First-principles data

SiO₂ (P4₁2₁2, no. 92), cleavage fracture on (101) planes, α-cristobalite structure, cut between atomic planes 0.43 Å apart, with O outermost on both sides
functional: r2SCAN
cohesive stress at a rigid separation of 0.15 Å: 25.4 GPa
cohesive stress at a rigid separation of 0.3 Å: 35.6 GPa
cohesive stress at a rigid separation of 0.45 Å: 38.1 GPa
cohesive stress at a rigid separation of 0.6 Å: 36.7 GPa
cohesive stress at a rigid separation of 0.8 Å: 32.3 GPa
cohesive stress at a rigid separation of 1.05 Å: 25.8 GPa